Zr₃MgN₄ in I4/mmm
functional: r2SCAN
theoretical electronic band gap: 0.00 eV

ZnMg₂SeS₂ in Cmc2₁, S vacancy
functional: the study of a defect in DD-RSH-CAM (with r2SCAN's lattice and size correction)
defect acceptor level above the VBM (DD-RSH-CAM): 4.42 eV
deepest defect level from the nearest band edge (DD-RSH-CAM): 2.09 eV
anion-vacancy donor transition level below E_C calculated with DD-RSH-CAM: 2.09 eV

CuNaO₂ in C2/m
functional: HSEsol
theoretical smallest valence-to-conduction band separation at the same k-point: 3.00 eV
theoretical density: 4.44 g/cm3
energy relative to competing phases: -44 meV atom⁻¹

Th₂HTe₃ in Pnma
functional: r2SCAN
formation energy: -1.29 eV atom⁻¹

Zn2AlO2N in Cmc21, (100) surface
functional: r2SCAN
surface energy per unit area: 0.97 J/m2

V₂Hf₂C₃ in C2/m
functional: phonons alone in r2SCAN, at 300 K
r2SCAN electron mean free path at 300 K: 8.4 nm

SnZnAsP in I2₁2₁2₁
functional: r2SCAN+rVV10
formation energy: -0.25 eV atom⁻¹

PbSr₃I₈ in P1̄
functional: r2SCAN
V/N: 42.3 A^3/atom

GaCsTe₂ in I4̄2d
functional: r2SCAN+rVV10
theoretical density: 4.92 g/cm3
cohesive energy of the solid: 3.04 eV atom⁻¹

Gd3Ga5O12 in Ia-3d, interstitial He
functional: r2SCAN
He binding energy (one added atom): -1.50 eV
lattice volume expansion due to a single helium interstitial: 3.7 Å³
Δμ_tot of the cell upon incorporation of a single He atom: 0.00 μB

NdNi2Sb2 in P4/nmm
functional: r2SCAN
remark: 4f moments left out
net spin moment: 0.00 μ_B/atom

Cd₄GeS₆ in Cc
functional: r2SCAN+rVV10
net spin moment: 0.00 μ_B/atom

TeSe in P3121, (10-12) surface
functional: r2SCAN+rVV10
surface energy per unit area: 0.30 J/m2

In₆PtGe₂O₉ in Fm3̄m
functional: HSE06
theoretical smallest valence-to-conduction band separation at the same k-point: 2.64 eV
theoretical band gap with SOC: 2.48 eV

SnCdCu₂Se₂S₂ in C2
functional: HSE06
V/N: 23.1 A^3/atom

Zn₃CdTe₄ in P4̄3m, atoms: as cut
functional: G0W0 from r2SCAN
theoretical G0W0 band gap: 2.28 eV

B19 PtV
functional: r2SCAN
net spin moment: 0.00 μ_B/atom

Mn3As in Cmcm
functional: r2SCAN
V/N: 14.9 A^3/atom

ScTe in P6₃/mmc
functional: r2SCAN+rVV10
bulk modulus K: 71 GPa

cubic perovskite BaSiO₃ in Pm3̄m
functional: r2SCAN+rVV10
formation energy: -2.83 eV atom⁻¹
measured: BaSiO3 (P212121): formation enthalpy = -1623.6 kJ/mol (298 K)

SnTiO₄ in Cmmm
functional: HSE06
theoretical smallest valence-to-conduction band separation at the same k-point: 3.47 eV
theoretical density: 5.72 g/cm3
energy relative to competing phases: 34 meV atom⁻¹

CoPd3Si8 in Pm-3m
functional: r2SCAN
net spin moment: 0.00 μ_B/atom

ZnMn23F48 in P1
functional: r2SCAN+U
formation energy: -2.94 eV atom⁻¹

La₂O₂Se in P3̄m1
functional: r2SCAN
bulk modulus K: 97 GPa

AlCd₂BiO₆(001) slab in P2₁/c
functional: r2SCAN+rVV10
surface energy per unit area: 1.45 J/m2

Ni₇UO₁₆B₄ in Pnnm
functional: r2SCAN+U
shear modulus G: 86 GPa
elastic modulus (E): 222 GPa

WMnMg₂O₆ in R3
functional: HSE06
theoretical electronic band gap: 3.37 eV

RhNi₇O₁₆ in P3̄m1
functional: r2SCAN+U+rVV10
theoretical density: 5.43 g/cm3
energy relative to competing phases: 185 meV atom⁻¹
density of states at the Fermi energy: 0.13 per eV per atom

Cu₂SrO₄(211) slab in I4₁/a
functional: r2SCAN
surface energy per unit area: 1.26 J/m2

triclinic NbBiO₄, Bi vacancy
functional: the study of a defect (r2SCAN, against HSE06's band edges)
formation energy of the defect with the Fermi level at mid-gap, under growth conditions that favour it: 1.38 eV

MoWB in Fmmm, temperature: 300
functional: PET-OMAD, anharmonic (SCPH), on a structure that the potential relaxed and DFT didn't
static ω_min in the supercell (SCPH, ML potential, T = 300 K): 20 cm-1
lowest static phonon frequency among unit-cell-doubling modes at 300 K from SCPH using a machine-learning interatomic potential: 101 cm-1
SCPH anharmonicity parameter σ at T = 300 K with quantum nuclear motion, using a machine-learning interatomic potential: 0.16
vibrational free energy F_vib at T = 300 K (SCPH, ML potential): 15.2 meV atom⁻¹
lattice anharmonicity σ at 300 K (SCPH with a machine-learned force field, zero-point effects omitted): 0.15

Co₄CeB(202̄1) slab in P6/mmm
functional: r2SCAN
surface energy per unit area: 2.08 J/m2